First-principles data

r2SCAN + spin-orbit coupling predicts that holes in rock-salt SnTe [Fm-3m] (remark: The undoped crystal's own electrons and holes change the coefficient by 10 μV/K or more up to 10¹⁸ per cm³ at 300 K, up to 10¹⁹ at 600 K and up to 10²⁰ at 900 K, and the second set's often at heavier doping and lower temperature too. Those values hang on the gap, and on giving electrons and holes the same relaxation time. r2SCAN usually makes a gap too narrow. HSE06 gives these bands a gap of 0.06 eV) has a highest power factor over relaxation time (300 K) of 50 ×10¹⁰ W/(m K² s), a highest power factor over relaxation time (600 K) of 110 ×10¹⁰ W/(m K² s) and a highest power factor over relaxation time (900 K) of 170 ×10¹⁰ W/(m K² s).
HSE06 + spin-orbit coupling gives holes in LiCaGaN2 [P21/c] a highest power factor over relaxation time (300 K) of 16 ×10¹⁰ W/(m K² s), a highest power factor over relaxation time (600 K) of 44 ×10¹⁰ W/(m K² s) and a highest power factor over relaxation time (900 K) of 68 ×10¹⁰ W/(m K² s).
r2SCAN+rVV10 predicts that CdHgS₂ [Pna2₁] has an isochoric specific heat at 298 K of 0.247 J/(g K).
r²SCAN predicts that Tutton salt Tl₂Mg(SeO₄)₂·6H₂O has a mean on site force constant (Tl) of 27 N/m, a mean on site force constant (Mg) of 187 N/m, a mean on site force constant (H) of 259 N/m, a mean on site force constant (Se) of 929 N/m and a mean on site force constant (O) of 382 N/m.